Calculated properties

rhombohedral Ga2TeS in #166 by r²SCAN → density of states within about 0.2 eV of the Fermi level 0.425 states/eV per atom, mean Fermi velocity 8.510 10⁵ m/s
BaSrTiPbO6 in F-43m by MACE-MPA-0 (machine-learned potential) → bulk modulus 135 GPa
monoclinic SnGe3 in #12 by WC → density of states within about 0.4 eV of the Fermi level 0.084 states/eV per atom
rhombohedral Li2HfMoO6 in #148 by SevenNet-l3i5 (machine-learned potential) → elastic constant C44 86.48 GPa, Poisson's ratio (Hill average) 0.271, longitudinal speed of sound in a polycrystal 6.378 km/s, transverse speed of sound in a polycrystal 3.578 km/s, elastic Debye temperature 531.8 K
CaMnSe3 in I4/m, +1.5% biaxial strain in the (110) plane by GGA-PBE (remark: not the ground state; doubtful: the cells may differ in a second way, such as a distortion that only some of them made, so their differences needn't come from the stated change) → volume 23 Å³/atom
tetragonal La2FeAlO6 in #123, under 10 GPa by GGA-PBE (remark: doubtful) → largest spin moment on one atom 2.044 μB
zinc-blende BP in F-43m by PBE0 → calculated band gap 2.8 eV [experiment: band gap 2.0 eV (298 K)]
tetragonal MgSnSeTe in #123 by PET-MAD-S 1.6 (machine-learned potential) → formation energy -0.7 eV/atom